- gaseous Pt(CO)2(PF3), name: dicarbonyl(trifluorophosphine)platinum: ωB97M-V//ωB97X-D3(BJ) (remark: not checked against measurements) IP_vert 9.27 eV, adiabatic ionisation energy 8.32 eV, vertical electron affinity (VEA) 1.07 eV, adiabatic electron affinity EA_ad 1.33 eV, negative-ion vertical detachment energy 1.54 eV
- gaseous ZrCl3(OAc), name: (acetato)trichlorozirconium: PBE0-D3(BJ)//ωB97X-D3(BJ) (remark: not checked against measurements) IP_vert 10.92 eV, adiabatic ionisation energy 10.12 eV, vertical electron affinity (VEA) 0.88 eV, adiabatic electron affinity EA_ad 1.25 eV, negative-ion vertical detachment energy 1.81 eV
- gaseous TaO2Cl, name: chlorodioxotantalum: PBE0-D3(BJ)//ωB97X-D3(BJ) (remark: not checked against measurements) IP_vert 10.62 eV, adiabatic ionisation energy 10.33 eV, vertical electron affinity (VEA) 2.64 eV, adiabatic electron affinity EA_ad 2.75 eV, negative-ion vertical detachment energy 3.00 eV
- gaseous MoH2F, name: fluorodihydridomolybdenum: B2GP-PLYP-D3(BJ)//ωB97X-D3(BJ) (remark: not checked against measurements) IP_vert 9.10 eV, IE_ad (rearranged cation structure) 8.08 eV, vertical electron affinity (VEA) 0.62 eV, adiabatic electron affinity EA_ad 1.39 eV, negative-ion vertical detachment energy 2.06 eV
- gaseous W(CO)4(CNMe), name: tetracarbonyl(methyl isocyanide)tungsten: PBE0-D3(BJ)//ωB97X-D3(BJ) (remark: not checked against measurements) IP_vert 7.55 eV, adiabatic ionisation energy 7.45 eV, vertical electron affinity (VEA) 1.44 eV, adiabatic electron affinity EA_ad 1.78 eV, negative-ion vertical detachment energy 2.22 eV
- gaseous InH2Et, name: ethyldihydridoindium: B2GP-PLYP-D3(BJ)//ωB97X-D3(BJ) (remark: not checked against measurements) IP_vert 9.22 eV, adiabatic ionisation energy 8.14 eV, vertical electron affinity (VEA) 0.09 eV, adiabatic electron affinity EA_ad 0.38 eV, negative-ion vertical detachment energy 1.05 eV
- gaseous BCl2(NCO), name: dichloro(isocyanato)borane: ωB97M-V//ωB97X-D3(BJ) (remark: not checked against measurements) IP_vert 11.56 eV, adiabatic ionisation energy 11.21 eV, adiabatic electron affinity EA_ad 0.44 eV, negative-ion vertical detachment energy 1.57 eV
- gaseous FeCp(CO)2, name: dicarbonyl(cyclopentadienyl)iron: ωB97M-V//ωB97X-D3(BJ) (remark: not checked against measurements) IP_vert 7.36 eV